Calculated properties

When RbNiO2 (Pna21) is calculated with r2SCAN+U, the largest atomic moment is 1.79 μB, the magnetisation is 0.00 T and the lead of parallel spins over the best other order is -223 meV per magnetic atom.

We ran r2SCAN+rVV10 on Rb₅Nb₄VO₁₅ (Pm) and found that its density is 4.72 g/cm³, its energy above competing phases is 27 meV/atom and its cohesive energy is 5.86 eV/atom.